Calculations on the point defect Ti_Ga in IGZO (R3m) (ordered structure, charge state +1, phonon-carrier scattering neglected, directionally averaged) with PBEsol (partly with r2SCAN force constants) + T-matrix and Boltzmann transport (remark: the same calculation in r2SCAN missed its lab check on dopants that give free carriers; the defect's scattering is probably a little low; the real, disordered material conducts heat much less well) yield a κL at room temperature with 1 × 10¹⁷ defects/cm³ of 23.2 W m⁻¹ K⁻¹, a κL at room temperature with 1 × 10¹⁸ defects/cm³ of 23.2 W m⁻¹ K⁻¹, a lattice thermal conductivity at room temperature for a defect concentration of 1 × 10¹⁹ cm⁻³ of 23.2 W m⁻¹ K⁻¹, a lattice thermal conductivity κL (300 K, 1e20 defects/cm³) of 22.5 W m⁻¹ K⁻¹ and a lattice thermal conductivity at room temperature for a defect concentration of 1 × 10²¹ cm⁻³ of 18.7 W m⁻¹ K⁻¹.

With rev-vdW-DF2 on r2SCAN+rVV10 geometries, we obtain for single Zr atom on freestanding pristine monolayer 1H-MoTe2 (remark: not checked against measurements; the top is a crossing of two electronic states; assumes that the spin changes freely) a through-sheet diffusion barrier from the deepest site of 3.53 eV.